* SmHgW2O8 (P-1), (001) surface, another cut: r²SCAN+rVV10 surface formation energy 0.74 J/m²
* TiTaRu2 (Fm-3m), (211) surface: GGA-PBEsol surface formation energy 2.69 J/m²